Calculated properties

Within LDA, wurtzite MgO(11-20) surface (P63mc, #186) (film 6.6 angstroms in thickness) (remark: doubtful: it includes the strain energy of another functional's geometry) is found to have a surface energy of 1.7 J/m2. When MgO (phase not stated) is measured, the surface energy is 1.2 J/m² (single crystal, effective cleavage initiation energy, approximate mean, precracked and tested at 77 K, double-cantilever beam cleavage).
orthorhombic HfZr2CN2(010) surface (Imm2, #44) (film 4.6 angstroms in thickness) was studied in LDA, where its work function equals 2.6 eV.
Within PBEsol, gallium incorporated on the indium sublattice (Ga_In) (site 2 of 2) in cubic In2O3 (site fraction 1/16) is found to have a substitution energy of -0.4 eV.
tetragonal IrO2(110) surface (P42/mnm, #136) (film 12.6 angstroms in thickness) was studied in PBE, where its work function equals 6.0 eV.
A two-dimensional structure of triclinic Sn3Se2S4 (P-1, #2) (1-layer-thick film) was studied in r2SCAN+D3(BJ), where its energy of formation equals -0.5 eV/atom.
A sheet of BiSbS3 (C2/m) (2 layers) was studied in PBEsol+D3, where its electron affinity equals 5.2 eV.
Within r²SCAN, a neutral In-on-Al antisite (site 2 of 2) in InGaAl2O6 (R3) (40-atom cell) is found to have a mean outward shift of the defect site's first shell of neighbours of 0.167 Å and a largest shift of a host atom of 0.232 Å.
Tellurium incorporated on the sulfur sublattice (Te_S) in a sheet of Hf3Se5S (site fraction 1/4) was studied in r²SCAN, where its lattice constant a equals 6.510 Å, its height between the outermost atoms equals 3.476 Å, its mean distance from the doped site to its 3 nearest neighbours equals 2.890 Å and its change in area per atom equals 0.769 %.
Within vdW-DF, B2 TiCo(110) surface (film 10.5 angstroms in thickness) is found to have a theoretical band gap of 0.0 eV. In the lab, bulk TiCo (Pm-3m) shows a band gap of 0 eV (a metal, no gap).
rhombohedral Mg2CdZnO4 (R3m, #160) was studied in PBE+D3(BJ), where its hole mass (harmonic mean over directions) equals 1.180 m_e.
Neutral antisite phosphorus on the gallium sublattice (P_Ga) in trigonal GaAlPSb (P3m1, #156) (vs. pure elements, 36 atoms/cell) was studied in revTPSS (remark: doubtful: it includes the strain energy of another functional's geometry), where its defect formation energy equals 2.1 eV.
Within PBE+D3(BJ), monoclinic CdTiCl6 (C2, #5) is found to have a lowest optical phonon at the zone centre (negative if imaginary) of 25.82 cm⁻¹.